Simulation summary

| formula | space group | functional | remark | formation energy referenced to the P4/nmm phases of SrIrSi and SrPtSi [meV atom⁻¹] |
|---|---|---|---|---|
| Ir1 Pt3 Si4 Sr4 | I-42m | DFT-PBEsol | doubtful | -5.149 |